{"compound": "Hg2SiSeS3", "space_group": "P1, triclinic", "method": "HSE06", "remark": "doubtful: it includes the strain energy of another functional's geometry", "energy of mixing from Hg2SiS4 and Hg2SiSe4 in the I-4 structure [meV/atom]": 1.493}
{"compound": "Al2AsSb", "space_group": "P-4m2", "method": "PET-MAD-S 1.6 (machine-learned potential)", "lowest optical phonon at the zone centre (negative if imaginary) [cm⁻¹]": 83.17}
{"compound": "VPt5", "space_group": "P4/mmm, tetragonal", "method": "PBEsol", "formation energy [eV/atom]": -0.3}
{"compound": "BaGe2O5", "space_group": "P-1", "method": "PBEsol", "volume [Å³/atom]": 12}
{"compound": "AgZnScSe3", "space_group": "Cm, monoclinic", "system": "fixed AgZnGaSe3 cell", "method": "LDA", "theoretical smallest direct gap [eV]": 1.262}
{"compound": "K3Cd2Cl7", "space_group": "I4/mmm, tetragonal", "method": "r2SCAN+D3(BJ)", "lowest optical phonon at the zone centre (negative if imaginary) [cm⁻¹]": 13.69, "mean electronic relative permittivity": 2.772, "long-wavelength refractive index (mean over directions)": 1.665, "birefringence (extraordinary less ordinary index)": -0.017}
{"compound": "PbSn2ZnS4", "space_group": "Cm, monoclinic", "method": "r2SCAN", "volume [Å³/atom]": 26}
{"compound": "LuNi4Au", "space_group": "F-43m, cubic", "method": "LDA", "density of states within about 0.2 eV of the Fermi level [states/eV per atom]": 1.029}
{"compound": "Cs2PuCl6", "space_group": "P-3m1, trigonal", "system": "+0.8% equibiaxial strain in (11-20)", "method": "r2SCAN", "remark": "doubtful; without LO-TO splitting", "highest zone-center phonon [cm-1]": 402}
{"compound": "Sc2PbSnO6", "space_group": "R3, rhombohedral", "system": "under biaxial strain of +3% in the (0001) plane, other dimensions fixed", "method": "SevenNet-l3i5 (machine-learned potential)", "lowest optical phonon at the zone centre (negative if imaginary) [cm⁻¹]": 63.11}
{"compound": "MgPt2In", "space_group": "P4/mmm, tetragonal", "method": "r2SCAN", "density of states within about 0.2 eV of the Fermi level [states/eV per atom]": 0.254, "elastic constant C11 [GPa]": 157.7, "elastic constant C12 [GPa]": 161.1, "elastic constant C13 [GPa]": 109.4, "elastic constant C33 [GPa]": 260.8, "elastic constant C44 [GPa]": 68.62}
{"compound": "Ta8Zr3Nb", "space_group": "C2/m, monoclinic", "method": "HSE06", "formation energy [eV/atom]": 0.1}
{"compound": "SrF2", "space_group": "Pnnm, orthorhombic", "method": "HSE06", "theoretical smallest direct gap [eV]": 8.487}
{"compound": "Hg4S2SeTe", "space_group": "I-4", "method": "Stillinger-Weber (force field)", "shear modulus (Hill average) [GPa]": 19.71, "Young's modulus (Hill average) [GPa]": 52.97, "elastic constant C11 [GPa]": 76.16, "elastic constant C12 [GPa]": 46.49, "elastic constant C13 [GPa]": 46.77, "elastic constant C33 [GPa]": 75.89}
{"compound": "PdPt5Ag2", "space_group": "Immm", "method": "r2SCAN", "density of states within about 0.4 eV of the Fermi level [states/eV per atom]": 0.869, "highest zone-centre vibration of the computed cell [cm⁻¹]": 213.6, "energy of mixing from Pd3Ag and Pt3Ag in the Cmmm structure [meV/atom]": 5.435}
{"compound": "TiW5Si4", "space_group": "P4/mmm", "method": "MACE-MPA-0 (machine-learned potential)", "remark": "without LO-TO splitting", "highest zone-center phonon [cm-1]": 306}
{"compound": "LaTa2Ru3", "space_group": "P4/mmm, tetragonal", "method": "PET-OMAD-S (machine-learned potential)", "lowest optical phonon at the zone centre (negative if imaginary) [cm⁻¹]": 52.38}
{"compound": "VAl", "space_group": "Cmmm", "method": "r2SCAN", "transverse speed of sound in a polycrystal [km/s]": 4.115, "elastic Debye temperature [K]": 566.4}
{"compound": "WC", "space_group": "Fm-3m", "method": "r2SCAN+SOC", "density of states within about 0.2 eV of the Fermi level [states/eV per atom]": 0.518}
{"compound": "Ga6PNSb4", "space_group": "C222, orthorhombic", "method": "r2SCAN+D4+SOC", "remark": "doubtful: it includes the strain energy of another functional's geometry", "formation energy [eV/atom]": -0.1}
{"compound": "Ti2NiB2", "space_group": "P4/mbm, tetragonal", "method": "PBEsol", "bulk modulus [GPa]": 231}
{"compound": "CaZnCuGe2", "space_group": "I-4m2, tetragonal", "method": "MS-PBEl", "formation energy [eV/atom]": -0.4}
{"compound": "Th2N2Se", "space_group": "P-3m1, trigonal", "method": "PBEsol", "static dielectric constant": 21}
{"compound": "In3BiSb4O12", "space_group": "P1, triclinic", "method": "HSE06", "theoretical band gap [eV]": 3.2}